Simulation summary

Within PBE0-D3(BJ), the gas-phase reaction BiMe2 → BiMe + Me is found to have a Bi-C bond distance to the departing ligand in the reactant complex of 2.254 Å, a Σ(Wiberg-Mayer bond orders) to the leaving ligand of 0.97, a reciprocal of the compliance constant of the bond that breaks of 180 N/m, a Q_Bader(L), L = leaving ligand, reactant geometry of -0.31 e and an electronic dissociation energy to unrelaxed fragments of 242 kJ/mol.
Within PBE0-D3(BJ), the gas-phase reaction Bi(nPr)3 → Bi(nPr)2 + nPr is found to have a Bi-C bond distance to the departing ligand in the reactant complex of 2.268 Å, a Σ(Wiberg-Mayer bond orders) to the leaving ligand of 0.92, a reciprocal of the compliance constant of the bond that breaks of 170 N/m, a Q_Bader(L), L = leaving ligand, reactant geometry of -0.30 e and an electronic dissociation energy to unrelaxed fragments of 252 kJ/mol.
the gas-phase reaction BiEt3 → BiEt2 + Et was studied in PBE0-D3(BJ), where its Bi-C bond distance to the departing ligand in the reactant complex equals 2.270 Å, its Σ(Wiberg-Mayer bond orders) to the leaving ligand equals 0.93, its reciprocal of the compliance constant of the bond that breaks equals 170 N/m, its Q_Bader(L), L = leaving ligand, reactant geometry equals -0.29 e and its electronic dissociation energy to unrelaxed fragments equals 247 kJ/mol.
the gas-phase reaction BiH2(vinyl) → BiH2 + vinyl was studied in PBE0-D3(BJ), where its Bi-C bond distance to the departing ligand in the reactant complex equals 2.228 Å, its Σ(Wiberg-Mayer bond orders) to the leaving ligand equals 0.94, its reciprocal of the compliance constant of the bond that breaks equals 197 N/m, its Q_Bader(L), L = leaving ligand, reactant geometry equals -0.32 e and its electronic dissociation energy to unrelaxed fragments equals 266 kJ/mol.
the gas-phase reaction BiH2Ph → BiH2 + Ph was studied in PBE0-D3(BJ), where its Bi-C bond distance to the departing ligand in the reactant complex equals 2.238 Å, its Σ(Wiberg-Mayer bond orders) to the leaving ligand equals 0.93, its reciprocal of the compliance constant of the bond that breaks equals 194 N/m, its Q_Bader(L), L = leaving ligand, reactant geometry equals -0.33 e and its electronic dissociation energy to unrelaxed fragments equals 264 kJ/mol.